NiCr2 in Fmmm by HSEsol -> theoretical band gap 0.0 eV